Calculated properties

Ca₂VNi₃O₈ [P2/c] / PBE+U / largest spin moment on one atom 1.740 μB
CoNiCu [I4mm] / PBEsol / elastic constant C12 84.06 GPa / elastic constant C13 168.5 GPa / elastic constant C33 270.3 GPa / elastic constant C44 131.1 GPa / largest spin moment on one atom 1.628 μB / Drude plasma energy (mean over directions) 6.110 eV
kesterite-type copper zinc tin sulfide, (001) in-plane biaxial strain of +2% / r2SCAN / energy relative to the unstrained cell 3.893 meV/atom / mean in-plane stress, positive in tension 1.619 GPa
Pb₃Ge₅ [Pmm2] / r2SCAN / density 6.956 g/cm³ / mean distance to the nearest neighbour 2.605 Å / lattice constant a 4.365 Å / lattice constant b 8.543 Å / lattice constant c 6.305 Å / mean distance from the Pb site to its 4 nearest neighbours 2.789 Å